Within rev-vdW-DF2, Al(CH3)Cl2 adsorbed on Al-terminated Al3Ti(110) is found to have a shortest Al–Ti bond length between adsorbate and surface of 2.81 Å, a shortest Al_ads–Al_surf distance of 2.98 Å, a shortest Cl–Al bond length between adsorbate and surface of 2.34 Å, an aluminum–carbon bond length in the adsorbate of 1.98 Å, a carbon–hydrogen bond length in the adsorbate of 1.10 Å and an aluminum–chlorine bond length in the adsorbate of 2.42 Å.
Within CCSD(T)//PBE0-D3(BJ), the gas-phase reaction HfCl3(Me-amd) → HfCl3 + Me-amd (Me-amd: N,N'-dimethylacetamidinato) (remark: not checked against measurements; the program warned about an electronic state) is found to have a ΔH_diss(298 K) of the bond of 518.1 kJ mol⁻¹.
Within ωB97M-V//r2SCAN+rVV10, Al(NMe2)3 adsorbed on Si(100)-(2×1), with one OH and one H on each dimer, and every OH on the same side of the row (coverage 0.85 per nm², reacted: AlC6H19N3 (with H from the surface, on O)) (remark: not checked against measurements; counts from the monomer, though the vapour can be largely dimers; other products may be lower) is found to have a reaction energy for chemisorption from the gas, with reaction at the surface (negative = exothermic) of -3.07 eV.
Within HSE06-D3(BJ)//r2SCAN+rVV10, the reaction Hf(CH3COO)3* + F* → Hf vacancy + HfF(CH3COO)3(g) at a top Hf atom (originally bonded to already come out onto the surface, 6.3 Å from its site, and has 6 F) on fluorinated monoclinic HfO2(-111) surface at a F coverage of 18.3 nm⁻² (in a rebuilt form of the surface, 1.31 nm² cell) (remark: not checked against measurements; includes a rearrangement of the surface; the surface has many rebuilt forms, and lower ones may exist; the surface is metastable, as it has a lower form) is found to have an etch product desorption energy of 4.18 eV.
Within B2GP-PLYP-D3(BJ)//ωB97X-D3(BJ), gaseous Ir(CO)(PF3) (name: carbonyl(trifluorophosphine)iridium) (remark: not checked against measurements; includes a large, rough spin-orbit shift) is found to have an adiabatic ionization energy of 8.12 eV and an electron affinity (vertical) of 1.58 eV.
The etch step HBr(g) → Br (on 1 Zr) + H (on 1 O) (HBr splitting its H-Br bond, starting over Zr and O) on fluorinated monoclinic ZrO2(-111), with 18.0 F per nm² (1.33 nm² cell) was studied in r2SCAN+rVV10 (remark: the surface is metastable, as it has a lower form; so low a frequency is only rough), where its lower limit of the transition-state imaginary vibrational frequency equals 43 1/cm.
Within r2SCAN+rVV10, a Si dangling bond (backed by two N and one O) near the interface of Si4O5N2 on Si(001) (1.9 Å into the amorphous Si4O5N2 from interface 1, total charge 0, reaction: Si-H + HCl → Si-Cl + H2) (remark: one path at one site in one model; not checked against measurements) is found to have a forward activation energy of 1.76 eV, an activation energy of the reverse reaction of 2.06 eV and a ΔE_rxn of -0.30 eV.
anatase TiO2 with 2 In for Ti and 2 Ta for Ti in 8 formula units (lowest arrangement found, stress-free, space group P-1, the ideal anatase cell's axes a ≤ b, single domain at 0 K and fixed strain) was studied in r2SCAN+rVV10 with PBEsol's Born charges and ε∞ (remark: this method missed its lab check), where its dielectric constant along b between fields of ±1 MV/cm equals 44.6, its induced dielectric polarization P_ind (E ∥ b, 1 MV/cm) equals 3.86 μC cm⁻² and its stored energy density ∫E dP from 0 to 1 MV/cm along b equals 1.90 J/cm³.